DFT results

## RuTaY2Si2 in P-4m2, tetragonal
r²SCAN results
PDOS(EF) of yttrium 4d orbitals per eV per atom of Y: 0.53
PDOS(EF) of tantalum 5d orbitals per eV per atom of Ta: 0.74
PDOS(EF) of ruthenium 4d orbitals per eV per atom of Ru: 0.78
PDOS(EF) of silicon 3p orbitals per eV per atom of Si: 0.20

## Sn4Ir4Ca3 in I-43m, cubic
r²SCAN results
PDOS(EF) of calcium 3d orbitals per eV per atom of Ca: 0.43
PDOS(EF) of iridium 5d orbitals per eV per atom of Ir: 0.70
PDOS(EF) of tin 5s orbitals per eV per atom of Sn: 0.069
PDOS(EF) of tin 5p orbitals per eV per atom of Sn: 0.50

## BiNb6Sb in Pm-3, cubic
r²SCAN results
PDOS(EF) of niobium 4d orbitals per eV per atom of Nb: 0.40
PDOS(EF) of bismuth 6s orbitals per eV per atom of Bi: 0.005
PDOS(EF) of bismuth 6p orbitals per eV per atom of Bi: 0.023
PDOS(EF) of antimony 5s orbitals per eV per atom of Sb: 0.004
PDOS(EF) of antimony 5p orbitals per eV per atom of Sb: 0.031

## Sn2AlGaCa3 in Imm2, orthorhombic
r²SCAN results
PDOS(EF) of calcium 3d orbitals per eV per atom of Ca: 0.28
PDOS(EF) of gallium 4s orbitals per eV per atom of Ga: 0.047
PDOS(EF) of gallium 4p orbitals per eV per atom of Ga: 0.23
PDOS(EF) of aluminum 3p orbitals per eV per atom of Al: 0.21
PDOS(EF) of tin 5s orbitals per eV per atom of Sn: 0.002
PDOS(EF) of tin 5p orbitals per eV per atom of Sn: 0.16

## G-phase Co16Nb6Ge7
r²SCAN results
PDOS(EF) of niobium 4d orbitals per eV per atom of Nb: 0.52
PDOS(EF) of cobalt 3d orbitals per eV per atom of Co: 0.48
PDOS(EF) of germanium 4s orbitals per eV per atom of Ge: 0.011
PDOS(EF) of germanium 4p orbitals per eV per atom of Ge: 0.13

## In7Pd2Eu in I4/mmm, tetragonal
r²SCAN results
PDOS(EF) of europium 5d orbitals per eV per atom of Eu: 0.50
PDOS(EF) of europium 4f orbitals per eV per atom of Eu: 0.47
PDOS(EF) of palladium 4d orbitals per eV per atom of Pd: 0.12
PDOS(EF) of indium 5s orbitals per eV per atom of In: 0.040
PDOS(EF) of indium 5p orbitals per eV per atom of In: 0.27

## Pt2BaAs2 in C2/m, monoclinic
r²SCAN results
PDOS(EF) of barium 5d orbitals per eV per atom of Ba: 0.11
PDOS(EF) of platinum 5d orbitals per eV per atom of Pt: 0.029
PDOS(EF) of arsenic 4s orbitals per eV per atom of As: 0.001
PDOS(EF) of arsenic 4p orbitals per eV per atom of As: 0.049

## TiAgZn4 in P6/mmm
r²SCAN results
PDOS(EF) of titanium 3d orbitals per eV per atom of Ti: 1.79
PDOS(EF) of silver 4d orbitals per eV per atom of Ag: 0.079
PDOS(EF) of zinc 3d orbitals per eV per atom of Zn: 0.010

## SnGaInAu3 in P2_1/m, monoclinic
r²SCAN results
PDOS(EF) of gold 5d orbitals per eV per atom of Au: 0.071
PDOS(EF) of indium 5s orbitals per eV per atom of In: 0.093
PDOS(EF) of indium 5p orbitals per eV per atom of In: 0.36
PDOS(EF) of gallium 4s orbitals per eV per atom of Ga: 0.11
PDOS(EF) of gallium 4p orbitals per eV per atom of Ga: 0.28
PDOS(EF) of tin 5s orbitals per eV per atom of Sn: 0.081

## Fe2NiPt3 in Cmmm
r²SCAN results
PDOS(EF) of iron 3d orbitals per eV per atom of Fe: 1.11
PDOS(EF) of nickel 3d orbitals per eV per atom of Ni: 0.67
PDOS(EF) of platinum 5d orbitals per eV per atom of Pt: 0.30

## Mo4NbTa5 in P4/mmm, tetragonal
r²SCAN results
PDOS(EF) of tantalum 5d orbitals per eV per atom of Ta: 0.59
PDOS(EF) of niobium 4d orbitals per eV per atom of Nb: 1.09
PDOS(EF) of molybdenum 4d orbitals per eV per atom of Mo: 0.76

## PtZrSc2O in P4/mmm, tetragonal
r²SCAN results
PDOS(EF) of scandium 3d orbitals per eV per atom of Sc: 0.95
PDOS(EF) of zirconium 4d orbitals per eV per atom of Zr: 0.84
PDOS(EF) of platinum 5d orbitals per eV per atom of Pt: 0.37
PDOS(EF) of oxygen 2p orbitals per eV per atom of O: 0.018

## VZn in Cmme
r²SCAN results
PDOS(EF) of vanadium 3d orbitals per eV per atom of V: 0.78
PDOS(EF) of zinc 3d orbitals per eV per atom of Zn: 0.010

## ZnRhZr in Cmcm, orthorhombic
r²SCAN results
PDOS(EF) of zirconium 4d orbitals per eV per atom of Zr: 0.69
PDOS(EF) of rhodium 4d orbitals per eV per atom of Rh: 0.27
PDOS(EF) of zinc 3d orbitals per eV per atom of Zn: 0.011

## FeCa2O4 in Pbam, orthorhombic
r²SCAN+U results
PDOS(EF) of calcium 3d orbitals per eV per atom of Ca: 0.001
PDOS(EF) of iron 3d orbitals per eV per atom of Fe: 0.032
PDOS(EF) of oxygen 2p orbitals per eV per atom of O: 0.041

## La3SbI3 in I4_132, cubic
r²SCAN+rVV10 results
PDOS(EF) of lanthanum 5d orbitals per eV per atom of La: 1.01
PDOS(EF) of lanthanum 4f orbitals per eV per atom of La: 0.20
PDOS(EF) of antimony 5s orbitals per eV per atom of Sb: 0.001
PDOS(EF) of antimony 5p orbitals per eV per atom of Sb: 0.065
PDOS(EF) of iodine 5p orbitals per eV per atom of I: 0.048

## AuY6Te3S2 in C2/m, monoclinic
r²SCAN+rVV10 results
PDOS(EF) of yttrium 4d orbitals per eV per atom of Y: 0.60
PDOS(EF) of gold 5d orbitals per eV per atom of Au: 0.074
PDOS(EF) of tellurium 5s orbitals per eV per atom of Te: 0.006
PDOS(EF) of tellurium 5p orbitals per eV per atom of Te: 0.096
PDOS(EF) of sulfur 3p orbitals per eV per atom of S: 0.046

## Ta2Nb6W in P-1
r²SCAN results
PDOS(EF) of tantalum 5d orbitals per eV per atom of Ta: 1.08
PDOS(EF) of niobium 4d orbitals per eV per atom of Nb: 1.02
PDOS(EF) of tungsten 5d orbitals per eV per atom of W: 0.69

## Pd3PtSi2 in Pmc21
r²SCAN results
PDOS(EF) of palladium 4d orbitals per eV per atom of Pd: 0.090
PDOS(EF) of platinum 5d orbitals per eV per atom of Pt: 0.14
PDOS(EF) of silicon 3p orbitals per eV per atom of Si: 0.21

## Ru18Ni2Ti9B8 in P4/mbm, tetragonal
r²SCAN results
PDOS(EF) of titanium 3d orbitals per eV per atom of Ti: 0.29
PDOS(EF) of nickel 3d orbitals per eV per atom of Ni: 1.10
PDOS(EF) of ruthenium 4d orbitals per eV per atom of Ru: 0.45
PDOS(EF) of boron 2p orbitals per eV per atom of B: 0.11

## BaZnInGa2 in Imm2
r²SCAN results
PDOS(EF) of barium 5d orbitals per eV per atom of Ba: 0.43
PDOS(EF) of zinc 3d orbitals per eV per atom of Zn: 0.011
PDOS(EF) of indium 5s orbitals per eV per atom of In: 0.070
PDOS(EF) of indium 5p orbitals per eV per atom of In: 0.35
PDOS(EF) of gallium 4s orbitals per eV per atom of Ga: 0.050
PDOS(EF) of gallium 4p orbitals per eV per atom of Ga: 0.39

## In8RuLa2 in P4/mmm, tetragonal
r²SCAN results
PDOS(EF) of lanthanum 5d orbitals per eV per atom of La: 0.45
PDOS(EF) of lanthanum 4f orbitals per eV per atom of La: 0.11
PDOS(EF) of ruthenium 4d orbitals per eV per atom of Ru: 0.69
PDOS(EF) of indium 5s orbitals per eV per atom of In: 0.057
PDOS(EF) of indium 5p orbitals per eV per atom of In: 0.23

## La4SnAsTe2 in P2/m
r²SCAN+rVV10 results
PDOS(EF) of lanthanum 5d orbitals per eV per atom of La: 0.45
PDOS(EF) of lanthanum 4f orbitals per eV per atom of La: 0.067
PDOS(EF) of tin 5s orbitals per eV per atom of Sn: 0.001
PDOS(EF) of tin 5p orbitals per eV per atom of Sn: 0.14
PDOS(EF) of arsenic 4s orbitals per eV per atom of As: 0.001
PDOS(EF) of arsenic 4p orbitals per eV per atom of As: 0.048

## BaAu2Ge in I-4m2
r²SCAN results
PDOS(EF) of barium 5d orbitals per eV per atom of Ba: 0.45
PDOS(EF) of gold 5d orbitals per eV per atom of Au: 0.084
PDOS(EF) of germanium 4s orbitals per eV per atom of Ge: 0.011
PDOS(EF) of germanium 4p orbitals per eV per atom of Ge: 0.58